First-principles data

Compound & Symmetry & Case & Method & Remark & Result \\
\hline
hexagonal Au2 Cu3 La1 & P6/mmm, #191 & 197Au Mössbauer spectrum & r2SCAN & - & quadrupole splitting (QS) at the Au site -1.94 mm/s; V$_{zz}$ at the Au nucleus -18.3 ×10²¹ V/m²; asymmetry parameter η of the Au EFG tensor 0.00 \\
monoclinic As1 P1 Sn1 Zn1 & Cc, #9 & - & r2SCAN & - & √⟨u_a²⟩ of As at 298 K 0.090 angstrom; rms vibrational amplitude of As in the b direction at 298 K 0.090 angstrom; √⟨u_c²⟩ of As at 298 K 0.091 angstrom; √⟨u_a²⟩ of P at 298 K 0.090 angstrom; rms vibrational amplitude of P in the b direction at 298 K 0.090 angstrom; √⟨u_c²⟩ of P at 298 K 0.089 angstrom \\
Ta5Ir4Au & P4/mmm & - & r2SCAN & - & V$_{zz}$ at the Au nucleus -22.8 ×10²¹ V/m²; asymmetry parameter η of the Au EFG tensor 0.00; abs(C$_Q$) for Au 301 MHz; highest zero-field quadrupole resonance frequency of the Au nuclei 151 MHz \\
Sc2CoInC & P4/mmm & - & r²SCAN with spin–orbit coupling & - & magnetic anisotropy energy density 0.074 MJ/m³; E$_{MAE}$ 0.037 meV per magnetic atom \\
Bi(01$\bar{1}$2)/BiOI monolayer junction & - & - & r²SCAN+rVV10 with HSE06 band edges & this method failed a lab check: a barrier's change between two contacts, against spectra & electron Schottky barrier -0.428 eV \\
monoclinic rubidium hydrogen sulfate & Pc, #7 & Rb$_{i}$ defect, in the growth that favours it most & r²SCAN with HSE06 band edges & further charges may be stable & formation energy at the VBM for charge state +1 -1.11 eV \\
monoclinic Cs2 Hg2 S5 Th1 & P2/c, #13 & - & r²SCAN+rVV10 & - & V$_{zz}$ at the Hg nucleus -53.5 ×10²¹ V/m²; asymmetry parameter η of the Hg EFG tensor 0.19 \\
Co2B & Pnma & - & r²SCAN with spin–orbit coupling & - & magnetic anisotropy energy density 0.73 MJ/m³; E$_{MAE}$ 0.059 meV per magnetic atom; μ₀H_K 1.9 T; magnetic hardness parameter κ 0.97; upper bound on (BH)_max 192 kJ/m³ \\
CaLa2S2F4 & I4/mmm & holes & HSE06 with spin–orbit coupling & - & (PF/τ)_max (300 K) 7.8 ×10¹⁰ W/(m K² s) \\
monoclinic Dy1 Nb1 O6 Sr2 & P2$_1$/c, #14 & W$_{Nb}$ defect, in the growth that favours it most & r²SCAN with HSE06 band edges & - & formation energy at the VBM for charge state +1 -3.68 eV; formation energy at the VBM for charge state 0 0.48 eV; formation energy at the VBM for charge state -1 5.08 eV \\
monoclinic Al1 Co5 & C2/m, #12 & - & r²SCAN with spin–orbit coupling & - & Al orbital magnetic moment (spin quantization axis along [−0.05 0 1]) -0.001 μB \\
monoclinic Au1 Ir1 S2 & C2/c, #15 & - & r2SCAN & - & abs(C$_Q$) for Ir 409 MHz; highest zero-field quadrupole resonance frequency of the Ir nuclei 222 MHz \\
ScAlO3 perovskite & Pnma & interstitial Sc & r²SCAN with HSE06 band edges & further charges may be stable & (3+/2+) thermodynamic transition level above the valence band edge 4.68 eV; (3+/2+) thermodynamic transition level below the conduction band edge 1.89 eV; (2+/1+) thermodynamic transition level below the conduction band edge 1.68 eV \\
hexagonal yttrium fluoride & P6$_3$/m, #176 & Ti$_{Y}$ defect, in the growth that favours it most & r²SCAN with HSE06 band edges & further charges may be stable & formation energy at the VBM for charge state 0 1.21 eV \\
ErAu4 & I4/m & - & r2SCAN & - & V$_{zz}$ at the Au nucleus -8.13 ×10²¹ V/m²; asymmetry parameter η of the Au EFG tensor 0.64; abs(C$_Q$) for Au 108 MHz; highest zero-field quadrupole resonance frequency of the Au nuclei 57.4 MHz \\
tetragonal Al6 Au1 Ba1 & P4/mmm, #123 & 197Au Mössbauer spectrum & r2SCAN & - & quadrupole splitting (QS) at the Au site 0.64 mm/s; V$_{zz}$ at the Au nucleus 6.06 ×10²¹ V/m²; asymmetry parameter η of the Au EFG tensor 0.00 \\
Fe3AuO & Cmcm & 197Au Mössbauer spectrum & r2SCAN & - & quadrupole splitting (QS) at the Au site -0.55 mm/s; V$_{zz}$ at the Au nucleus -5.08 ×10²¹ V/m²; asymmetry parameter η of the Au EFG tensor 0.38 \\
Ni15InAl4 & P4/mmm & - & r²SCAN with spin–orbit coupling & - & magnetic anisotropy energy density 0.010 MJ/m³; E$_{MAE}$ 0.0010 meV per magnetic atom \\
P-4m2 InGaAs2(100) [zincblende (110)] on R3m GeTe(11-20) & - & - & r²SCAN+rVV10 with HSE06 band edges & this method missed its lab check & VBM of InGaAs$_2$ relative to GeTe -0.68 eV \\
CrTiVS4 & Cm & - & r2SCAN & - & asymptotic Curie temperature -161 K \\
tetragonal Ga4 Pt1 Rh5 & P4/mmm, #123 & - & r2SCAN & metallic, and in good metals electrons carry most of the heat & bulk modulus divided by modulus of rigidity 2.66; longitudinal sound velocity 5.23 km s⁻¹; v$_t$ 2.61 km s⁻¹; mean acoustic wave velocity 2.93 km s⁻¹; characteristic Debye temperature Θ 364 K; glass limit of κ$_{lat}$ 1.0 W/m·K \\
rhombohedral Cl18 K2 Nb6 Y1 & R$\bar{3}$, #148 & - & r²SCAN shifted to the HSE06 gap & - & α$_{dir}$(589 nm) 6.6 per μm \\
RhSbS3 & Pnma & S on Sb's site & DD-RSH-CAM & further charges may be stable & (1+/1-) thermodynamic transition level above the valence band edge 0.09 eV; (1+/1-) thermodynamic transition level below the conduction band edge 1.08 eV \\
cubic Al1 Fe1 Hf1 Ir1 & F$\bar{4}$3m, #216 & holes & HSE06 with spin–orbit coupling & - & Seebeck coefficient at room temperature and a carrier concentration of 1e+18 cm⁻³ 442 μV K⁻¹; Seebeck coefficient at room temperature and a carrier concentration of 1e+19 cm⁻³ 248 μV K⁻¹; Seebeck coefficient at room temperature and a carrier concentration of 1e+20 cm⁻³ 90 μV K⁻¹; Seebeck coefficient at room temperature and a carrier concentration of 1e+21 cm⁻³ 31 μV K⁻¹ \\
hexagonal As1 Co1 Cr1 & P$\bar{6}$2m, #189 & - & r²SCAN with spin–orbit coupling & - & orbital moment of Cr for c-axis magnetisation -0.003 μB; orbital moment of Co for c-axis magnetisation 0.037 μB; m$_L$(Cr) with spins along the a direction -0.006 μB; m$_L$(Co) with spins along the a direction 0.039 μB \\
trigonal Fe1 Ir1 O6 Zn1 & P$\bar{3}$1c, #163 & - & r2SCAN & - & critical temperature for antiferromagnetic order 72 K; mean-field ordering temperature 125 K; asymptotic Curie temperature -163 K; spin-wave bandwidth 97 meV; maximum spin-wave velocity 20 km s⁻¹; lowest spin-wave speed c$_{min}$ 8.4 km s⁻¹ \\
tetragonal Cr1 Ge1 Mn1 Ru1 & I$\bar{4}$m2, #119 & - & r2SCAN & - & formation energy from the elements -0.2 eV atom⁻¹ \\
monoclinic F1 H3 K1 O4 P1 & P2$_1$/c, #14 & electrons & r²SCAN with spin–orbit coupling & - & Seebeck coefficient at 900 K and a carrier concentration of 1e+20 cm⁻³ -172 μV K⁻¹ \\
cubic Ca1 Li1 Pb1 Tl1 & F$\bar{4}$3m, #216 & - & r2SCAN & - & density of states at the Fermi level with spin-orbit coupling 0.05 per eV per atom \\
monoclinic K4 S7 V2 & C2/m, #12 & - & r²SCAN+rVV10 shifted to the HSE06 gap & - & α$_{dir}$(589 nm) 10 per μm \\
rhombohedral Cu1 Mg4 Pt2 & R$\bar{3}$m, #166 & - & r2SCAN & - & V$_{zz}$ at the Pt nucleus 2.02 ×10²¹ V/m²; asymmetry parameter η of the Pt EFG tensor 0.00 \\
tetragonal Ca5 Pd2 Sn1 & I4/mcm, #140 & - & r2SCAN & - & V$_{zz}$ at the Pd nucleus -7.21 ×10²¹ V/m²; asymmetry parameter η of the Pd EFG tensor 0.04; abs(C$_Q$) for Pd 115 MHz; highest zero-field quadrupole resonance frequency of the Pd nuclei 34.5 MHz; V$_{zz}$ at the Sn nucleus 1.91 ×10²¹ V/m²; asymmetry parameter η of the Sn EFG tensor 0.00 \\